{"compound": "gaseous Sr(OH)", "system": "name: hydroxostrontium", "method": "binary-encounter-Bethe (BEB) theory on G0W0 levels//ωB97X-D3(BJ)", "remark": "not checked against measurements", "electron energy at the peak of the ionisation cross section [eV]": 42}
{"compound": "gaseous SiMe3I", "system": "name: iodotrimethylsilane", "method": "binary-encounter-Bethe (BEB) theory on G0W0 levels//ωB97X-D3(BJ)", "remark": "not checked against measurements", "electron energy at the peak of the ionisation cross section [eV]": 63}
{"compound": "gaseous In(OH2)", "system": "name: aquaindium", "method": "binary-encounter-Bethe (BEB) theory on G0W0 levels//ωB97X-D3(BJ)", "remark": "not checked against measurements", "electron energy at the peak of the ionisation cross section [eV]": 60}
{"compound": "gaseous SiBrI2", "system": "name: bromodiiodosilyl radical", "method": "binary-encounter-Bethe (BEB) theory on G0W0 levels//ωB97X-D3(BJ)", "remark": "not checked against measurements", "electron energy at the peak of the ionisation cross section [eV]": 54}
{"compound": "gaseous SnMe3(NiPr2)", "system": "name: (diisopropylamido)trimethyltin", "method": "binary-encounter-Bethe (BEB) theory on G0W0 levels//ωB97X-D3(BJ)", "remark": "not checked against measurements", "electron energy at the peak of the ionisation cross section [eV]": 70}
{"compound": "gaseous SiF3(OH)", "system": "name: trifluoro(hydroxy)silane", "method": "binary-encounter-Bethe (BEB) theory on G0W0 levels//ωB97X-D3(BJ)", "remark": "not checked against measurements", "electron energy at the peak of the ionisation cross section [eV]": 111}
{"compound": "gaseous GePhCl3", "system": "name: trichloro(phenyl)germane", "method": "binary-encounter-Bethe (BEB) theory on G0W0 levels//ωB97X-D3(BJ)", "remark": "not checked against measurements", "electron energy at the peak of the ionisation cross section [eV]": 70}
{"compound": "gaseous SiH3(NH2)", "system": "name: aminosilane", "method": "binary-encounter-Bethe (BEB) theory on G0W0 levels//ωB97X-D3(BJ)", "remark": "not checked against measurements", "electron energy at the peak of the ionisation cross section [eV]": 68}
{"compound": "gaseous InMeF(dmp)", "system": "name: (3-dimethylaminopropyl)fluoro(methyl)indium", "method": "binary-encounter-Bethe (BEB) theory on G0W0 levels//ωB97X-D3(BJ)", "remark": "not checked against measurements", "electron energy at the peak of the ionisation cross section [eV]": 79}
{"compound": "gaseous AsCl2(hmds)", "system": "name: (bis(trimethylsilyl)amino)dichloroarsine", "method": "binary-encounter-Bethe (BEB) theory on G0W0 levels//ωB97X-D3(BJ)", "remark": "not checked against measurements", "electron energy at the peak of the ionisation cross section [eV]": 68}
{"compound": "gaseous AlH(OtBu)", "system": "name: (tert-butoxo)hydridoaluminium", "method": "binary-encounter-Bethe (BEB) theory on G0W0 levels//ωB97X-D3(BJ)", "remark": "not checked against measurements", "electron energy at the peak of the ionisation cross section [eV]": 71}
{"compound": "gaseous GeCl(NH2)", "system": "name: amidochlorogermanium", "method": "binary-encounter-Bethe (BEB) theory on G0W0 levels//ωB97X-D3(BJ)", "remark": "not checked against measurements", "electron energy at the peak of the ionisation cross section [eV]": 65}